Crystal & Case & Functional & Remark & Result \\
\hline
MoOCl4 adsorbed on Ru(0001), with a full layer of H in fcc hollows & coverage 0.99 per nm², intact & rev-vdW-DF2 & not checked against measurements & binding energy to the surface (negative if bound) -0.79 eV \\
cyclo[CH(SiH3)CHCHCHCH] adsorbed on Si-terminated NiSi2(111) & - & RPBE//rev-vdW-DF2 & the same calculation in rev-vdW-DF2 missed its lab check & ΔE$_{ads}$ (negative for stable adsorption) -0.21 eV; formation energy E$_{f}$ with respect to gaseous SiH$_{4}$, CH$_{4}$ and H$_{2}$ 6.46 eV \\